Mn₃OF₅ in No. 1 / r2SCAN+U / shortest Mn–O distance 1.88 Å / shortest Mn–F distance 2.00 Å
RbCsSiSeS₂ in No. 12 / r2SCAN+rVV10 / shortest Si–S distance 2.07 Å / shortest Si–Se distance 2.22 Å / shortest Rb–S distance 3.32 Å / shortest Cs–S distance 3.51 Å
Pd₄RhCa₅ in No. 123 / r2SCAN / volume per atom 21.0 Å^3/atom
PaLi₂Se₃ in No. 71 / r2SCAN+rVV10 / electron effective mass along [001] 1.9 m_0 / electron mass parallel to the a-axis 3.0 m_0 / effective mass of electrons along the crystallographic b axis 8.1 m_0